First-principles data

rhombohedral KErO2 (R-3m, no. 166); hybrid DFT (HSE06) (remark: 4f levels left out); computed least direct gap: 5.70 eV
AlN (Pnnm), wavelength: 170, thickness: 2000, diameter: 80, bias: 5, gap: HSE06, bands: semilocal; HSE06, without spin-orbit coupling; computed band gap in the photodiode: 5.43 eV
monoclinic CsGeBi (P21/c, no. 14), no spin; DFT (r2SCAN); density: 5.10 g/cm³; cohesive energy: 2.57 eV/atom
orthorhombic K3AgAl4O8 (P212121, no. 19); hybrid DFT (HSE06); computed least direct gap: 4.37 eV
orthorhombic BaLa4O6 (Cmcm, no. 63); DFT (r2SCAN); bulk modulus: 107 GPa
body-centered cubic elemental silver; DFT (r2SCAN); formation energy: 0.0 eV per atom
monoclinic Bi2PTe3I2Br (Cm, no. 8); HSE06 with spin-orbit coupling; band gap with spin-orbit coupling in HSE06: 0.46 eV; spin splitting at the valence edge in HSE06: 207 meV; spin splitting at the conduction edge in HSE06: 251 meV; linear coefficient of the conduction edge's spin splitting in HSE06: 2.90 eV Å; share of Rashba's pattern in the conduction edge's spins in HSE06: 99 %; share of the conduction edge's spins on one axis in HSE06: 60 %
downeyite (selenium(IV) oxide), (201) surface; r²SCAN+rVV10; ionization energy: 7.8 eV